We ran HSE12s on L12 AlCu3 and found that its computed energy gap is 0.00 eV. We ran r2SCAN-L on SrPd2P4 in I4/mmm and found that its DOS within ~0.2 eV of EF is 0.138 states/eV per atom. When rhombohedral cesium hexafluoroosmate(V) in R-3 (uniaxial strain ∥ [1-100]: +3%) is calculated with r2SCAN, the magnetic moment per atom is 0.38 μB per atom. We ran r2SCAN+D3(BJ)+SOC on orthorhombic ZnPtSc in Cmcm and found that its E_form is -1.01 eV atom⁻¹.